r2SCAN+rVV10 gives HfCp(NMe2)3 adsorbed on α-quartz SiO2(0001) with 9.7 geminal silanols per nm² (coverage 0.70 per nm², intact) (remark: at best metastable, as a reacted form is lower in r2SCAN+rVV10) a d$_{min}$(H···N) for O-H···N hydrogen bonds donated by the surface of 1.94 Å, a largest Δr(Hf–N) upon adsorption of 0.033 Å, a largest Δr(Hf–C) upon adsorption of 0.031 Å and a largest Δr(C–N) upon adsorption of 0.012 Å. HSE06 predicts that interstitial H near the interface of nitrided SiO2 on 4H-SiC(11-20) (distance to interface 2 = 1.5 Å, in a-SiO$_2$, CN(N) = 1 at q = +1, CN(Si) = 1 at q = -1) (remark: one site in one model; one charge is only metastable; the defect moves or rebonds away from this site; its depth differs with its charge; this method missed its lab check) has a thermodynamic transition level ε(+1/0) relative to the 4H-SiC valence band maximum of 3.54 eV, an E$_{CBM}$ − ε(+1/0) in 4H-SiC of -0.40 eV, an E(+1/0) − E$_V$, with E$_V$ of amorphous SiO$_2$ of 6.13 eV and an E$_C$ − E$_t$ (+1/0, a-SiO$_2$) of 1.34 eV. ωB97M-V/C-PCM//B3LYP-D4 gives the H$_3$PO$_4$-assisted Si(NHSiH$_3$)$_2$(NH$_2$)-NHSiH$_3$ + H2O reaction (aqueous Si–N cleavage, silicon nitride cluster model) (explicit solvation by 3 further H2O, 1 mol dm⁻³ etchant, by an associative mechanism) (remark: this method missed its lab check) a G(product complex) − G(separated reactants) at 25 °C of -29.8 kJ/mol. r2SCAN gives an O atom (bonded to 1 In and 2 Ga; 3.12 Å from the defect) at interstitial H (charge -1; as H on metal; nearest metals Ga at 1.5 Å, In at 1.9 Å, In at 3.1 Å, Ga at 3.2 Å and Ga at 3.2 Å) in amorphous In-Ga oxide (In:Ga = 1:1) (remark: not checked against measurements; a learned potential made the glass; usually not the lowest form at this charge; without the cell's charged background, about 0.2 eV higher per unit of positive charge; with the core hole its sign may differ) an O 1s BE shift (initial state only) vs. mean O BE of the defect-free film of 0.50 eV and an initial-state ΔBE(O 1s) vs. the same atom without the defect of 0.08 eV. r2SCAN predicts that an O atom (bonded to 2 In, 1 Ga and 1 Zn; 3.26 Å from the defect) at an O vacancy (charge 0; the missing O was bonded to 1 In, 1 Ga and 2 Zn; nearest metals In at 1.5 Å, Ga at 1.8 Å, Zn at 2.2 Å, Zn at 2.7 Å and Ga at 3.5 Å) in a-InGaZnO$_4$ cooled at a rate of 3 × 10¹² K/s (remark: not checked against measurements; a learned potential made the glass; includes a lasting rearrangement of the glass; with the core hole its sign may differ) has an O 1s BE shift (initial state only) vs. mean O BE of the defect-free film of -0.06 eV and an initial-state ΔBE(O 1s) vs. the same atom without the defect of 0.14 eV. r2SCAN+rVV10 gives a w-AlN(0001) capacitor (Pt(111) electrodes, shorted, V = 0) (6-cation-plane slab, fcc Pt epitaxially strained to the slab, atomically abrupt contacts, no domain walls) (remark: not checked against measurements; the film is so thin that its interfaces distort its middle; an electrode reconstructed) a P$_z$(film center)/P$_z$(bulk) of 100 %. LAK on r2SCAN geometries gives a Ga atom (neighbours O at 1.83, 1.83, 1.87 and 1.88 Å; nearest metal Zn at 3.00 Å; 3.16 Å from the defect) at an O vacancy holding two H (charge +1; as two H on metals; the missing O was bonded to 1 In, 1 Ga and 2 Zn; nearest metals Ga at 1.7 Å, Zn at 1.9 Å, Zn at 2.3 Å, In at 2.8 Å and Zn at 3.5 Å) in amorphous oxide with a metal composition of In:Ga:Zn = 1:3:2 (remark: a learned potential made the glass; this form is never the stable one in HSE06) a s-orbital spin population in the atom's PAW sphere of -0.002 electrons, a p spin population ρ$_p$ inside the atom's PAW sphere of -0.002 electrons and a d component of the site-projected spin magnetisation (PAW sphere) of 0.002 electrons. r2SCAN+rVV10 predicts that Si(nPr)Cl3 adsorbed on Ru(0001), with a quarter layer of O in hcp hollows (2×2) (coverage 0.99 per nm², intact) (remark: at best metastable, as a reacted form is lower in r2SCAN+rVV10) has a shortest Cl_ads–Ru_surf bond distance of 2.62 Å, a largest Δr(Si–Cl) upon adsorption of 0.066 Å and a largest Δr(C–H) upon adsorption of 0.024 Å. HSE06 + Boltzmann transport with a constant mean free path gives CaNi$_2$Ge$_2$ (calcium nickel germanide) (I4/mmm) (after r2SCAN structural relaxation) (remark: the same calculation in r2SCAN missed its lab check) a weak-field ordinary Hall coefficient at 295 K with the magnetic field along the a axis of 0.207 ×10⁻¹⁰ m³/C, an ordinary Hall resistivity per unit field ρ$_H$/B at 295 K for weak B along c (negative for electron-like conduction) of 0.959 ×10⁻¹⁰ m³/C and an ordinary Hall coefficient R$_0$ in the weak-field limit at 295 K, averaged over directions (negative for electron-like carriers) of 0.458 ×10⁻¹⁰ m³/C. HSE06 predicts that Gd,F-codoped polar orthorhombic Hf$_{0.5}$Zr$_{0.5}$O$_2$ (Pca2₁) with Gd on 3.12% of cation sites and F on 1.56% of anion sites (0 GPa, Zr$_{16}$Hf$_{15}$GdO$_{63}$F quasirandom supercell, single configuration, single domain, 1-axis on the long axis, 3-axis on the polarization vector as defined from cubic fluorite) (remark: not checked against measurements) has a piezoelectric tensor component d$_{33}$ of -1.7 pm/V, a piezoelectric tensor component d$_{31}$ of -4.1 pm/V, a piezoelectric tensor component d$_{32}$ of -1.9 pm/V, a piezoelectric tensor component d$_{15}$ of -3.8 pm/V, a piezoelectric tensor component d$_{24}$ of 6.3 pm/V and a d$_{33}$,f of a substrate-clamped film along the c axis of -3.38 pm/V. ωB97M-V/SMD//B3LYP-D4 with no outer waters gives the aqueous species RuF(OH)(H$_2$O)$_4$²⁺ (triplet state, octahedral geometry) a HOMO energy level (E$_{HOMO}$) of -11.179 eV, a LUMO energy level (E$_{LUMO}$, potentially a diffuse state) of -2.387 eV, a continuum solvation energy of -1095.6 kJ/mol and a dipole moment (origin at the center of mass) of 10.32 D. rev-vdW-DF2 gives SiH$_2$(CH$_3$)$_2$ adsorbed on the Co(0001) surface (remark: some starts fell apart, so it may be short-lived) a ΔE$_{ZPE}$,ads of 0 eV, a net Bader charge of the adsorbate of -0.04 e, a ΔΦ (after minus before adsorption) at one adsorbate per 0.85 nm² of -0.04 eV and an ω$_{max}$ of the adsorbate (harmonic) of 3014 cm^-1. RPBE on r2SCAN+rVV10 geometries gives tetragonal (P4mm) KNbO$_3$(001) sandwiched between SrO-terminated SrIrO$_3$(001) electrodes under short-circuit conditions (monodomain ferroelectric of 17 cation planes with NbO$_2$ terminations, cubic-perovskite-type SrIrO$_3$ epitaxially strained to it, atomically sharp interfaces) (remark: the same calculation in r2SCAN+rVV10 missed its lab check; sensitive to the k-mesh; carriers spilled into the film in r2SCAN+rVV10, so barriers and fields reflect a pinned band edge, not the interface; includes any change in the interface's bonding) an electron barrier with polarization pointing away from the electrode minus that with it pointing toward the electrode of 0.49 eV. r2SCAN predicts that Mo (Im-3m) (under [210] uniaxial tensile stress) has a lateral strain in the [001] direction at 1% elongation of -0.2 %, a lateral strain in the [001] direction at 2.5% elongation of -0.4 %, a lateral strain in the [001] direction at 5% elongation of -0.8 %, a lateral strain in the [001] direction at 7.5% elongation of -1.2 %, a lateral strain in the [001] direction at 10% elongation of -1.5 % and a lateral strain in the [001] direction at 12.5% elongation of -2.0 %. CCSD(T)//ωB97X-D3(BJ) predicts that gaseous WCl2(NH2) (name: amidodichlorotungsten) (remark: not checked against measurements) has a vertical IP of 7.95 eV and an EA_v of 1.08 eV. transition-state theory on r2SCAN+rVV10 gives the reaction Al-O + H2 → Al-H + H-O of one molecule with one Al-O bond in Al$_2$O$_3$ glass (scission of a representative 1.83 Å bond, with 5 O around the attacked aluminum and 3 Al around the leaving oxygen, whose other bonds lie 98° and 107° from it) (remark: not checked against measurements; a learned potential made the glass; may be several orders of magnitude too high; the search is unsure in glasses with a metal; includes the molecule's move from another atom, where it may react more easily; no tunnelling or back reaction) a base-10 logarithm of the unimolecular rate constant in s⁻¹ for reaction of the pre-reactive complex at 25 °C of -11.2. PBE0-D3(BJ) predicts that gaseous TeMe(CF3) has a minimum Te-C distance from the central atom to a ligand of 2.133 Å, a maximum Te-C distance between the central atom and its ligands of 2.167 Å, an IAO partial charge of the central Te atom of 0.31 e and a QTAIM atomic charge q(Te) at the central atom of 0.52 e. optB88-vdW//rev-vdW-DF2 predicts that atomic H adsorbed on Si-terminated MnP-type RhSi(011) (axes b < a < c) (remark: the same calculation in rev-vdW-DF2 missed its lab check) has a formation energy w.r.t. H$_2$ gas of -0.31 eV. r2SCAN+rVV10 predicts that a C atom (bonded to O and Co, and to O of the surface) of intact adsorbed CoCp(CO)2 on hydroxylated monoclinic HfO$_2$(-111) surface (2.3 terminal OH/nm², 2.3 bridging OH/nm²) (0.76 nm⁻² coverage) (remark: a bond of the surface opens) has a length of the C–O bond of 1.27 Å, a length of the C–Co bond of 1.84 Å, a C(adsorbate)-O(surface) bond distance of 1.34 Å and a height z (z = 0 at the top heavy atom of the adsorbate-free surface) of 0.2 Å. r2SCAN+rVV10 predicts that C_Se in free-standing monolayer penta-PdSe$_2$ has a stable defect charge q (E$_F$ = midgap) of 0.00 e. HSE06 on r2SCAN+rVV10 geometries predicts that Pca2₁ Hf$_{0.5}$Zr$_{0.5}$O$_2$ with 6.25% Sc on cation sites, compensated by vacancies on 1.56% of O sites ((001) film, -1% biaxial strain, Hf$_{15}$Zr$_{15}$Sc$_2$O$_{63}$ SQS cell, homogeneous polarization switching via Pbcm with O crossing the cation planes) has a computed bandgap (at the transition state) of 4.9 eV. r2SCAN+rVV10 gives monoclinic (P21/c) Hf0.5Zr0.5O2 with Yb on 6.25% of the cation sites and compensating vacancies on 1.56% of the O sites (stress-free, one quasi-random Hf15Zr15Yb2O63 cell) (remark: not checked against measurements) an ε$_∞$ (mean) of 4.66. transition-state theory on r2SCAN+rVV10 predicts that one H2O molecule on free-standing pristine monolayer InSe (remark: not checked against measurements; bonds of the sheet break open; rough, by a factor of ten or more; no tunnelling) has a log10 of the permeation rate per pore in s⁻¹ from the gas at 1 bar and 25 °C of -23.7, a log10 A (through-sheet barrier-crossing prefactor A in s⁻¹ per opening, from gas at 1 bar, 25 °C) of 4.1, a log10 of the permeation rate per pore in s⁻¹ from the gas at 1 bar and 400 °C of -8.0 and a log10 A (through-sheet barrier-crossing prefactor A in s⁻¹ per opening, from gas at 1 bar, 400 °C) of 4.3. HSE06 gives monoclinic P21/c Hf$_{0.5}$Zr$_{0.5}$O$_2$ with 6.25% cation-site Ni doping and 3.12% of O sites vacant for charge compensation (0 GPa, Hf$_{15}$Zr$_{15}$Ni$_2$O$_{62}$ quasirandom supercell, single configuration) (remark: not checked against measurements) a minimum pseudocubic lattice parameter of 5.143 Å, a pseudocubic lattice parameter b$_{pc}$, with a$_{pc}$ ≤ b$_{pc}$ ≤ c$_{pc}$ of 5.168 Å and a longest pseudocubic lattice parameter of 5.308 Å.